DFT results

Crystal	Symmetry	System	Method	Formation energy [eV per atom]	experiment
Ca(ClO4)2	I-4	-	r²SCAN	-0.64	Ca(ClO4)2 (Pbca): formation enthalpy -176.09 kcal/mol, or -0.69418 eV/atom (298 K)
CsTlTe2	I-4m2	-	r2SCAN+rVV10	-0.65	-
Cs3CuF5	C2/c	-	r²SCAN	-2.52	-
Na2GeSi	C2/c	spin-restricted	r²SCAN	-0.13	-
BiTaO3S	P2_1/m	-	GGA-PBE	-1.89	-
Na2OsVO6	C2/m	-	r2SCAN+U	-1.91	-
CeYNp2O6	Pm	-	r²SCAN	-3.54	-
LiSiN	Cmcm	-	r2SCAN+rVV10	-0.86	-